Within r2SCAN, Ni2PtY6 (Immm) is found to have a ρ of 6.52 g/cm3, a decomposition energy (negative if stable) of 35 meV per atom, an E_coh per atom of 4.88 eV/atom and a D(EF) of 0.73 per eV per atom. scheelite-type AsO4Y was studied in r2SCAN, where its magnetic moment equals 0.00 μB/atom. YHfSn (I4/mmm) was studied in r2SCAN, where its magnetic moment equals 0.49 μB/atom. Within r2SCAN+rVV10, from the optical spectrum, ordered Hf0.2Ti0.8Te2 (C2/m) is found to have an intraband plasma frequency of 2.35 eV.